{"formula": "amorphous SiO2 slab bearing 4.1 OH per square nanometer of surface", "case": "gain peak (mostly the O-H stretch of hydrogen-bonded OH bonded to Si) in the infrared difference spectrum (after less before, reacting groups only, field normal to the surface, 20 cm-1 line width) of the step O-H* + SiMe3Cl → O-SiMe3* + HCl, computational cell 1.5 nm² in area", "xc": "r2SCAN+rVV10", "remark": "such values missed their lab check in r2SCAN+rVV10; one small patch, and a learned potential made the glass; the product may have lower forms", "harmonic frequency ω [cm⁻¹]": 3586}
{"formula": "β-Si3N4(0001) covered with NH2 (6.0 nm⁻²) and NH (6.0 nm⁻²)", "case": "band of the symmetric N-C stretch of CH3 bonded to N (mixed with the rock of CH3 bonded to N; one mode per cell) at the reacting site after the step N-H* + SiMe3(NMe2) → N-SiMe2(NMe2)* + CH4, computational cell 1.5 nm² in area", "xc": "DFT-PBEsol", "remark": "such values missed their lab check in r2SCAN+rVV10; the product may have lower forms", "harmonic frequency ω [cm⁻¹]": 979}
{"formula": "H-terminated Si(100)-(2×1) (one H per dimer atom)", "case": "band of the symmetric C-H stretch of CH2 bonded to C and Si (mixed with the C-H stretch of CH2 bonded to two C; one mode per cell) at the reacting site after the step Si-H* + Si(nPr)(OMe)3 → Si-Si(nPr)(OMe)2* + MeOH, computational cell 1.2 nm² in area", "xc": "DFT-PBEsol", "remark": "the product may have lower forms", "harmonic frequency ω [cm⁻¹]": 2934}
{"formula": "hydroxylated (-111)-oriented monoclinic HfO2 surface with 2.3 × 10¹⁴ terminal and 2.3 × 10¹⁴ bridging OH per cm²", "case": "band of the antisymmetric C-O stretch of O bonded to C and Hf (one mode per cell) at the reacting site after the step OH* + CF3COOH → O2CCF3* + H2O, computational cell 1.3 nm² in area", "xc": "rev-vdW-DF2", "remark": "such values missed their lab check in r2SCAN+rVV10; the product may have lower forms", "harmonic frequency ω [cm⁻¹]": 1608}